First-principles data

When Ta19MoNb4C12 [P3m1, no. 156] is calculated with HSE06, the N(E) within ~0.4 eV of E_F is 0.232 states/eV per atom.

When a neutral missing Ni atom in Y5Ni2As [Fmmm, no. 69] (32-site supercell) is calculated with PBEsol, the N(E) within ~0.4 eV of E_F is 0.945 states/eV per atom.

We ran HISS on Sr2PtPd3 [R-3m, no. 166] and found that its N(E) within ~0.4 eV of E_F is 0.247 states/eV per atom.

When a neutral Pt-on-In antisite defect in ZrPtPdIn [F-43m, no. 216] (32-site supercell) is calculated with HSE06, the N(E) within ~0.4 eV of E_F is 0.458 states/eV per atom.

We ran PBEsol on weberite-type Ag2Te2O7 and found that its N(E) within ~0.4 eV of E_F is 0.324 states/eV per atom.

When Hf substituting for Zr in ZrNi2Si2 [I4/mmm, no. 139] (1/5 substitution) is calculated with vdW-DF, the N(E) within ~0.4 eV of E_F is 0.602 states/eV per atom.

When Cu2Ag7 [P-31m, no. 162] is calculated with r²SCAN, the N(E) within ~0.4 eV of E_F is 0.246 states/eV per atom.

We ran PBEsol on Y3Au3Ag3In2Ga [Imm2, no. 44] and found that its N(E) within ~0.4 eV of E_F is 0.366 states/eV per atom, its highest Γ-point phonon frequency of the simulation cell is 182.8 cm^-1 and its ΔH_mix relative to YAuAgIn (F-43m) and YAuAgGa (F-43m) is 0.299 meV/atom.